Relaxed structures from a DFT study of these cases:
- a Si dangling bond (backed by three Si, a model of the Pb1 centre) with added Br near the interface of Si4O5N2 on Si(001)
- a Si dangling bond (backed by three Si, a model of the Pb1 centre) near the interface of Si4O5N2 on Si(001)

They can include metastable forms and reference structures, such as a clean host or a free molecule. Learned potentials proposed many of the starting structures, and made any amorphous part.

A periodic cell (BrH5N22O54Si154), relaxed in r2SCAN:
236
Lattice="11.5491 0 0 0 11.5491 0 -0.5436 -0.5228 28.8671" pbc="T T T"
O 10.832 7.164 0.081
O 3.317 11.377 0.379
O 0.405 11.51 0.426
Si 10.31 11.438 0.517
Si 9.287 3.834 0.56
O 5.143 6.053 0.612
Si 4.958 11.263 0.633
Si 2.205 3.575 0.666
Si 4.612 7.576 0.695
Si 5.199 3.302 0.818
Si 9.438 7.412 0.969
Si 1.873 11.398 1.21
Si 2.369 7.697 1.334
Si 9.544 1.798 1.82
O 5.672 8.122 1.803
Si 9.605 9.558 1.942
Si 5.471 5.247 2.046
Si 1.766 5.548 2.03
Si 5.503 1.482 2.137
Si 9.368 5.508 2.229
Si 1.869 1.884 2.289
Si 5.595 9.698 2.3
Si 1.896 9.553 2.633
Si 7.589 1.746 3.282
Si 11.354 1.885 3.418
Si 7.391 5.617 3.431
Si 11.386 5.574 3.443
Si 7.676 9.674 3.398
Si 3.651 5.597 3.511
Si 11.337 9.48 3.575
Si 3.738 1.767 3.662
Si 3.819 9.631 3.861
Si 7.517 7.628 4.714
Si 11.365 -0.062 4.812
Si 7.615 -0.044 4.834
Si 7.502 3.671 4.757
Si 11.361 7.508 4.84
Si 3.717 3.728 4.939
Si 11.376 3.72 4.876
Si 3.729 7.535 4.91
Si 3.711 -0.026 5.128
Si 9.492 -0.071 6.227
Si 1.753 3.703 6.246
Si 5.659 3.706 6.245
Si 9.419 3.723 6.186
Si 9.415 7.546 6.16
Si 1.75 7.55 6.201
Si 5.671 7.57 6.212
Si 1.691 -0.091 6.263
Si 5.717 -0.078 6.278
Si 1.723 9.495 7.544
Si 9.456 9.499 7.526
Si 1.738 1.801 7.625
Si 5.658 1.808 7.635
Si 9.464 1.823 7.602
Si 1.758 5.645 7.592
Si 5.672 5.65 7.586
Si 9.428 5.647 7.566
Si 5.638 9.503 7.572
Si 3.694 1.771 8.935
Si 3.711 5.649 8.932
Si 11.368 5.648 8.941
Si 3.661 9.512 8.881
Si 7.554 9.507 8.931
Si 11.371 9.502 8.914
Si -0.169 1.8 8.975
Si 7.558 1.792 8.985
Si 7.551 5.647 8.982
Si 3.668 -0.153 10.293
Si -0.164 -0.145 10.322
Si 7.535 -0.142 10.339
Si -0.161 3.713 10.311
Si 3.697 3.693 10.276
Si 7.539 3.706 10.314
Si -0.162 7.604 10.284
Si 3.67 7.613 10.266
Si 7.546 7.602 10.302
Si 1.783 3.671 11.649
Si 5.605 3.698 11.649
Si 9.455 3.659 11.642
Si 9.477 7.621 11.645
Si 5.591 7.674 11.622
Si 1.773 -0.159 11.696
Si 5.571 -0.149 11.672
Si 9.468 -0.142 11.696
Si 1.757 7.573 11.665
Si 9.492 5.629 12.859
Si 5.543 5.709 12.86
Si 5.567 1.766 13.028
Si 1.763 5.599 12.972
Si 1.753 1.765 13.069
Si 9.453 1.77 13.071
Si 1.81 9.474 13.088
Si 5.62 9.535 13.121
Si 9.458 9.507 13.088
Si 7.522 5.782 14.052
Si -0.204 5.443 14.261
Si 3.698 5.681 14.318
Si 7.484 1.726 14.39
Si 3.679 1.816 14.447
Si -0.144 9.427 14.409
Si -0.176 1.712 14.453
Si 3.717 9.466 14.536
Si 7.56 9.634 14.523
Si 7.325 3.859 15.288
Si -0.121 7.369 15.533
Si 7.527 7.558 15.595
Si -0.183 -0.233 15.82
Si 3.736 -0.098 15.827
Si -0.262 3.614 15.846
Si 3.612 3.812 15.752
Si 3.731 7.479 15.879
Si 7.62 -0.012 16.069
Si 9.062 3.853 16.748
Si 5.622 4.445 16.805
Si 9.485 7.086 16.77
Si 5.774 6.799 16.944
Si 1.684 6.875 16.933
Si 1.748 0.171 17.035
H 1.733 1.669 17.053
Si 1.705 4.367 17.074
Si 5.578 -0.047 17.324
N 9.277 5.428 17.394
Si 9.677 -0.044 17.485
O 8.299 2.761 17.79
O 1.364 7.842 18.229
O 5.357 10.101 18.217
N 5.646 1.336 18.444
O 6.035 3.95 18.353
N 9.772 7.623 18.414
O 10.232 1.113 18.543
O 6.262 6.974 18.504
O 9.469 10.223 18.462
Si 6.896 2.596 18.618
O 1.994 3.69 18.552
Si 9.692 5.991 18.932
Si 1.84 -0.071 19.368
O 11.128 5.415 19.423
Si 9.38 8.922 19.42
N 3.555 -0.121 19.626
O 3.407 8.649 19.573
Si 4.421 9.921 19.56
Si 1.797 8.358 19.692
Si 4.535 1.303 19.807
Si 7.124 7.044 19.877
Si 10.861 1.31 20.046
N 1.039 1.47 19.958
Si 1.921 3.017 20.032
N 7.792 8.645 20.008
O 7.396 2.311 20.122
N 8.464 5.893 20.097
N 1.176 9.974 20.054
N 3.478 2.504 20.586
O 1.336 7.077 20.67
O 7.551 -0.317 20.791
Si 0.428 5.671 20.791
O 10.36 9.01 20.763
O 5.408 9.684 20.819
O 10.592 -0.022 20.913
O 10.142 2.488 20.908
H 6.133 6.812 20.927
O 1.313 4.272 20.964
Si 7.014 9.728 21.064
Si 7.043 1.165 21.24
Si -0.114 10.177 21.178
N 5.363 1.137 21.36
Si 8.985 5.61 21.702
N 10.717 5.812 21.981
H 2.894 0.496 22.096
Si 3.872 1.587 22.089
O 8.587 4.13 22.222
Si 9.24 2.655 22.272
O 7.997 1.618 22.463
O 8.089 6.677 22.532
O 7.329 9.264 22.598
O 0.536 10.358 22.661
O 5.65 7.418 23.344
Si 7.236 7.806 23.302
O 10.16 2.444 23.576
O 3.934 2.017 23.662
H 1.118 4.612 23.704
Si 10.931 6.147 23.656
O 10.795 7.759 23.882
H 6.971 4.421 24.235
N 0.814 5.409 24.249
Si 0.994 10.864 24.158
O 3.236 8.09 24.256
O 2.502 -0.1 24.378
O 9.629 5.549 24.439
O 0.039 0.529 24.612
Si 4.699 7.498 24.651
Si 3.575 1 24.926
Si 10.475 1.642 24.941
N 7.837 7.731 24.905
N 7.052 4.935 25.101
N 0.842 9.436 25.095
Si 10.85 8.707 25.206
O 4.558 6.006 25.319
Si 8.338 6.049 25.283
O 4.92 0.238 25.416
O 9.775 9.903 25.365
Si 2.191 8.47 25.46
O 9.196 0.899 25.603
N 5.376 8.577 25.818
Si 1.321 5.496 25.898
O 11.017 2.73 25.991
Si 7.054 8.797 26.033
Si 5.685 5.124 26.118
O 1.815 7.019 26.079
N 7.276 10.522 26.05
O 3.025 1.897 26.158
Si 8.911 10.982 26.235
O 2.447 4.415 26.341
O 10.7 7.74 26.474
O 2.978 9.386 26.529
Si 5.93 -0.103 26.658
N 5.076 3.647 26.763
N 8.779 6.026 26.92
Si 3.384 3.261 26.999
N -0.005 5.203 26.975
Si 4.428 9.09 27.145
O 6.475 1.281 27.309
Si 10.378 6.404 27.342
Si -0.389 3.571 27.354
O 6.217 6.017 27.379
O 7.454 8.322 27.54
O 9.302 10.957 27.819
Si 6.069 2.75 27.909
Si 7.573 6.726 27.926
N 5.078 10.519 27.876
O 0.724 2.806 28.228
O 4.276 7.895 28.215
O 9.888 3.556 28.319
O 7.425 3.445 28.458
Br 0.989 8.337 28.489
N 3.19 3.008 28.728

A periodic cell (BrH5N22O54Si154), relaxed in HSE06:
236
Lattice="11.5491 0 0 0 11.5491 0 -0.5436 -0.5228 28.8671" pbc="T T T"
O 10.833 7.153 0.08
O 3.314 11.364 0.399
O 0.399 11.491 0.443
Si 10.307 11.432 0.537
Si 9.289 3.82 0.563
O 5.147 6.058 0.634
Si 4.953 11.257 0.642
Si 2.205 3.578 0.673
Si 4.618 7.578 0.722
Si 5.184 3.307 0.822
Si 9.443 7.407 0.966
Si 1.869 11.384 1.22
Si 2.377 7.691 1.368
Si 9.55 1.794 1.837
O 5.676 8.123 1.827
Si 9.607 9.55 1.955
Si 5.497 1.483 2.139
Si 5.467 5.246 2.061
Si 1.774 5.541 2.053
Si 9.372 5.503 2.228
Si 1.872 1.877 2.291
Si 5.594 9.699 2.315
Si 1.894 9.55 2.653
Si 7.587 1.743 3.286
Si 11.359 1.884 3.428
Si 7.395 5.611 3.437
Si 7.678 9.67 3.408
Si 3.653 5.595 3.528
Si 11.386 5.571 3.452
Si 11.333 9.476 3.59
Si 3.738 1.764 3.668
Si 3.821 9.633 3.876
Si 7.519 7.624 4.718
Si 11.366 -0.063 4.819
Si 7.616 -0.044 4.839
Si 7.504 3.665 4.762
Si 11.361 7.503 4.848
Si 3.72 3.724 4.948
Si 11.378 3.718 4.884
Si 3.73 7.535 4.919
Si 3.713 -0.023 5.139
Si 9.492 -0.071 6.231
Si 5.663 3.702 6.25
Si 9.42 3.719 6.191
Si 1.75 7.548 6.207
Si 9.414 7.543 6.166
Si 5.674 7.568 6.217
Si 1.691 -0.093 6.268
Si 5.721 -0.079 6.283
Si 1.755 3.701 6.252
Si 1.724 9.494 7.546
Si 9.457 9.498 7.527
Si 1.739 1.799 7.629
Si 5.662 1.806 7.64
Si 9.465 1.821 7.606
Si 1.76 5.643 7.596
Si 5.674 5.647 7.588
Si 9.429 5.644 7.569
Si 5.64 9.502 7.574
Si 3.696 1.769 8.935
Si 3.713 5.648 8.933
Si 11.369 5.647 8.942
Si 3.663 9.511 8.88
Si 7.557 9.507 8.932
Si 11.372 9.503 8.914
Si -0.167 1.799 8.977
Si 7.561 1.79 8.988
Si 7.553 5.646 8.984
Si 3.67 -0.154 10.292
Si -0.162 -0.146 10.322
Si 7.538 -0.144 10.34
Si -0.159 3.713 10.31
Si 3.699 3.691 10.273
Si 7.542 3.705 10.313
Si -0.161 7.605 10.282
Si 3.671 7.613 10.264
Si 7.548 7.602 10.301
Si 1.786 3.672 11.646
Si 5.608 3.696 11.643
Si 9.458 3.66 11.638
Si 9.479 7.623 11.642
Si 5.593 7.675 11.618
Si 1.775 -0.159 11.694
Si 5.574 -0.151 11.67
Si 9.471 -0.142 11.695
Si 1.758 7.574 11.662
Si 5.544 5.707 12.849
Si 9.497 5.63 12.851
Si 5.57 1.766 13.023
Si 1.766 5.601 12.966
Si 1.755 1.766 13.064
Si 9.455 1.772 13.066
Si 1.811 9.474 13.086
Si 5.622 9.534 13.118
Si 9.459 9.508 13.086
Si 7.524 5.783 14.036
Si -0.201 5.447 14.254
Si 3.704 5.679 14.306
Si -0.173 1.718 14.445
Si 7.486 1.726 14.383
Si 3.681 1.817 14.439
Si -0.143 9.429 14.406
Si 3.718 9.464 14.53
Si 7.561 9.635 14.519
Si 7.329 3.864 15.274
Si -0.118 7.369 15.53
Si 7.531 7.552 15.58
Si 3.615 3.814 15.739
Si -0.183 -0.226 15.811
Si 3.734 -0.096 15.817
Si -0.261 3.621 15.835
Si 3.74 7.472 15.865
Si 7.618 -0.008 16.062
Si 9.061 3.858 16.739
Si 5.625 4.447 16.787
Si 9.484 7.079 16.761
Si 5.783 6.797 16.934
Si 1.695 6.871 16.919
Si 1.748 0.19 17.021
H 1.732 1.689 17.019
Si 1.709 4.368 17.06
Si 5.57 -0.039 17.317
N 9.281 5.428 17.394
Si 9.677 -0.038 17.476
O 8.29 2.759 17.767
O 1.392 7.832 18.22
O 5.351 10.114 18.21
O 6.032 3.946 18.331
N 5.638 1.344 18.43
N 9.757 7.628 18.399
O 9.467 10.225 18.441
O 10.23 1.11 18.541
O 1.991 3.697 18.54
O 6.278 6.979 18.49
Si 6.892 2.595 18.6
Si 9.689 6.003 18.93
Si 1.841 -0.059 19.353
O 11.124 5.437 19.426
Si 9.38 8.931 19.406
N 3.554 -0.109 19.613
O 3.414 8.661 19.572
Si 4.421 9.936 19.554
Si 1.808 8.362 19.68
Si 4.532 1.315 19.795
N 1.039 1.479 19.942
Si 7.131 7.059 19.868
Si 10.864 1.308 20.041
Si 1.918 3.028 20.019
N 7.796 8.66 20.003
N 1.185 9.979 20.034
O 7.395 2.306 20.101
N 8.467 5.911 20.099
N 3.472 2.509 20.576
O 1.341 7.088 20.662
O 10.372 9.017 20.736
O 7.548 -0.311 20.808
Si 0.43 5.688 20.787
O 5.41 9.7 20.808
O 10.611 -0.025 20.903
O 10.145 2.472 20.918
O 1.311 4.285 20.948
H 6.133 6.832 20.916
Si 7.012 9.734 21.063
Si 7.037 1.176 21.228
Si -0.099 10.175 21.163
N 5.359 1.153 21.341
Si 8.99 5.623 21.702
N 10.721 5.834 21.981
H 2.897 0.495 22.084
Si 3.869 1.59 22.076
O 8.608 4.137 22.209
Si 9.238 2.655 22.273
O 7.978 1.641 22.453
O 8.078 6.674 22.533
O 7.316 9.256 22.592
O 0.55 10.347 22.647
Si 7.223 7.802 23.301
O 5.639 7.418 23.35
O 10.136 2.432 23.589
O 3.94 2.009 23.651
H 1.138 4.645 23.685
Si 10.927 6.156 23.659
O 10.787 7.763 23.9
Si 0.993 10.858 24.145
H 6.976 4.413 24.248
N 0.804 5.412 24.252
O 3.235 8.08 24.27
O 2.492 -0.088 24.37
O 9.621 5.558 24.43
O 0.023 0.511 24.59
Si 4.699 7.494 24.663
Si 3.575 1.003 24.918
Si 10.47 1.625 24.945
N 7.822 7.733 24.904
N 7.055 4.937 25.108
N 0.846 9.434 25.089
Si 10.854 8.706 25.223
O 4.568 6.004 25.329
Si 8.335 6.058 25.279
O 4.908 0.229 25.419
O 9.772 9.89 25.405
Si 2.187 8.46 25.468
O 9.2 0.883 25.62
N 5.369 8.574 25.831
Si 1.313 5.49 25.899
O 11.027 2.702 25.998
Si 7.046 8.797 26.038
O 3.037 1.908 26.146
Si 5.694 5.124 26.128
O 1.805 7.012 26.085
N 7.268 10.521 26.064
O 2.444 4.415 26.34
Si 8.905 10.975 26.261
O 10.724 7.737 26.49
O 2.97 9.365 26.544
Si 5.914 -0.109 26.664
N 5.077 3.652 26.774
N 8.785 6.038 26.913
Si 3.385 3.266 26.997
N -0.014 5.189 26.968
Si 4.422 9.081 27.161
O 6.448 1.277 27.314
Si 10.383 6.399 27.343
Si -0.398 3.558 27.353
O 6.229 6.01 27.39
O 7.452 8.32 27.54
O 9.284 10.958 27.846
Si 6.058 2.745 27.919
Si 7.582 6.729 27.922
N 5.067 10.514 27.884
O 4.277 7.901 28.244
O 0.708 2.817 28.25
O 9.869 3.538 28.302
O 7.413 3.417 28.486
Br 0.999 8.311 28.52
N 3.182 3.014 28.725
